DFT results

Formula	Symmetry	Case	Functional	Distance from the Si atom to its nearest neighbour, P (charge +1) [Å]	Displacement of the Si atom from the lattice site (charge +1) [Å]
zinc-blende BP	F-43m	Si_B	HSE	2.15	0.02